Computed values

We ran DFT (PBEsol) on the (100) tetragonal Zr₂N surface [P4₂/mnm, no. 136] (13.4 Å film) and found that its ⟨dNN⟩ is 2.228 angstrom, its vertical distance between the film's topmost and bottommost nuclei is 12.41 angstrom and its minimum atomic pair distance r_min is 2.126 angstrom. We ran DFT (PBEsol) on the (010) monoclinic SiGe₂N₄ surface [P2₁/m, no. 11] (7.6 Å film) and found that its ⟨dNN⟩ is 1.752 angstrom, its vertical distance between the film's topmost and bottommost nuclei is 6.707 angstrom and its minimum atomic pair distance r_min is 1.629 angstrom. We ran DFT (PBE) on the (110) chalcopyrite CuGaSe₂ surface (12.0 Å film) and found that its ⟨dNN⟩ is 2.412 angstrom, its vertical distance between the film's topmost and bottommost nuclei is 10.78 angstrom and its minimum atomic pair distance r_min is 2.346 angstrom. When the (101̄0) hexagonal ZrN surface [P6₃/mmc, no. 194] (8.2 Å film) is calculated with DFT (PBEsol), the ⟨dNN⟩ is 2.225 angstrom, the vertical distance between the film's topmost and bottommost nuclei is 6.870 angstrom and the minimum atomic pair distance r_min is 2.189 angstrom.